Computed values

M-phase (P21/c) HfO2 (-111) film with 6 layers of metal ions and vacuum on both sides, Hf-site Be doping in the outermost metal layer, 1 Be and 1 vacant O site per 44 Å² of film, uncapped; r2SCAN on r2SCAN+rVV10 geometries (remark: not checked against measurements); solution energy (taking up wurtzite BeO and giving off monoclinic HfO2) 1.071 eV per Be; vacuum-level offset of the doped film minus that of the undoped film (dopant-side face relative to the opposite face) 0.32 eV